First-principles data

formula; symmetry; system; theory; remark; E_form [eV]
Zn2Hg2S3Se; Pmm2; neutral missing sulfur atom (site 2 of 2), relative to the pure elements, supercell of 32 atoms; LDA; doubtful: it includes the strain energy of another functional's geometry; 2.20
Mg8S7Se; P3m1; neutral missing sulfur atom (site 1 of 7), relative to the pure elements, supercell of 48 atoms; PBE; doubtful: it includes the strain energy of another functional's geometry; 3.88
BiSbSeTe2; P1; neutral missing bismuth atom (next to 1 Se and 5 Te), relative to the pure elements, supercell of 30 atoms; PBE+D3(BJ); -; 1.84
LaCrAsS; P4/nmm; neutral missing lanthanum atom, relative to the pure elements, supercell of 32 atoms; PBE; doubtful: it includes the strain energy of another functional's geometry; 6.02
MgZnSSe; P3m1; neutral Se vacancy (site 4 of 4), 48-atom cell, from the pure elements; PBE; -; 3.42
WMoSe2S2; P-6m2; neutral W-on-Se antisite, 24-atom cell, from the pure elements; PBE; doubtful: it includes the strain energy of another functional's geometry; 5.57
W2PtCuAl8; P4/mmm; neutral missing tungsten atom (next to 8 Al and 2 Pt), relative to the pure elements, supercell of 24 atoms; r2SCAN; -; 2.53
Li3Au; Fm-3m; neutral missing lithium atom (next to 8 Li), 32-atom cell, Au-rich growth conditions; PBEsol; -; 0.04
zirconium sulfocarbide MAX phase; -; neutral missing sulfur atom, relative to the pure elements, supercell of 32 atoms; PBEsol; -; 4.33
Li2Be2GeS; P4mm; neutral missing germanium atom, relative to the pure elements, supercell of 24 atoms; PBE+D3(BJ); doubtful: it includes the strain energy of another functional's geometry; 3.15
KLiTi4O8; F-43m; neutral oxygen self-interstitial, relative to the pure elements, supercell of 28 atoms; PBE; -; -3.44
InGaO3; R-3; neutral missing gallium atom, relative to the pure elements, supercell of 40 atoms; PBE; -; 9.03
Li5Cl4Br; I4/mmm; neutral bromine-on-chlorine antisite defect (site 1 of 2), relative to the pure elements, supercell of 50 atoms; LDA; doubtful: it includes the strain energy of another functional's geometry; 0.41
MgZnSiO4; I2_12_12_1; neutral missing silicon atom, relative to the pure elements, supercell of 28 atoms; PBEsol; -; 14.69
Ga3AlO6; Cm; neutral missing oxygen atom (site 3 of 6), relative to the pure elements, supercell of 40 atoms; SevenNet-l3i5 (machine-learned potential); -; 5.15
ilmenite-type magnesium titanium trioxide; -; neutral titanium-on-magnesium antisite defect, relative to the pure elements, supercell of 40 atoms; r2SCAN; doubtful: it includes the strain energy of another functional's geometry; 0.87